Zn9Hf2La (#166) | r2SCAN | plasma frequency: 4.03 eV | rms Fermi velocity: 4.64 ×10⁵ m/s | resistivity times mean free path: 15.1 ×10⁻¹⁶ Ω m² | lowest plasma frequency: 3.94 eV | highest plasma frequency: 4.21 eV | resistivity times mean free path along best axis: 14.4 ×10⁻¹⁶ Ω m²